Calculated properties

Compound  Case  Method  Remark  Quadrupole coupling C_Q of ⁷¹Ga [MHz]  Field-gradient asymmetry η
amorphous form of InGaZnO₄  Ga atom (bonded to 5 O; to 4 O without the defect; 3.13 Å from the defect) at interstitial H (charge +1; as a hydroxyl; nearest metals Ga at 2.4 Å, Ga at 2.5 Å, Zn at 2.7 Å, Ga at 3.0 Å and Ga at 3.1 Å)  r²SCAN  such values missed their lab check; a learned potential made the glass  8.5  0.13